Calculated properties

According to HSE06, a neutral In-on-Al antisite (site 1 of 2) in InGa5Al2Sb8 [P1] (32-atom cell, from the pure elements) (remark: doubtful: it includes the strain energy of another functional's geometry) has a ΔE_f of 0.28 eV.
According to HSE06, the (10-11) surface of hexagonal La2O3 (11.8 Å film) has an electron affinity of 0.94 eV. In the lab, La2O3 (P-3m1) shows an electron affinity of 1.9 eV.
At the HSE06 level, MgLa4Ag2Cu [C2/m] shows a mean atomic volume of 28.2 Å³ per atom.
According to HSE06, the (11-20) surface of MgHg2ZnS4 [R3m, #160] (4.0 Å film) has a surface formation energy of 0.21 J m⁻².
According to HSE06, the (010) surface of IrP2 [P2_1/c, #14] (5.8 Å film) has an electron affinity of 4.65 eV.
At the MACE-MPA-0 (machine-learned potential) level, the (010) surface of Hf4CN [Cmmm, #65] (3.8 Å film) shows a surface formation energy of 1.99 J m⁻².
According to vdW-DF-C09, the (11-20) surface of Ta3WC3 [R3m, #160] (7.7 Å film) has a density of states N(E) averaged over approximately E_F ± 0.2 eV of 0.587 states/eV per atom.
At the HISS level, the (10-10) surface of FeCoNi2 [P-3m1, #164] (8.5 Å film) shows a net spin moment of 1.67 Bohr magnetons per atom.
At the HSEsol level, a (100)-oriented slab of RuRh8 (about 8 Å thick ({110} on the underlying cubic axes), with Co for the outermost Rh) (remark: doubtful) shows an E_vac − E_F of 4.31 eV.
According to optB88-vdW, GeSi4O10 [F222] has a calculated maximum gap around the Fermi energy of 5.560 eV and a calculated energy gap between occupied and unoccupied states of 5.560 eV.
According to WC, a K dopant on a Rb site in CsRbBr2F2 [I4mm] (on 1 of 5 sublattice sites) has a substitution energy E_sub of 0.11 eV.
According to rev-vdW-DF2, the (010) surface of Al5As2Sb3 [Cm, #8] (4.2 Å film) has an electron affinity of 3.84 eV.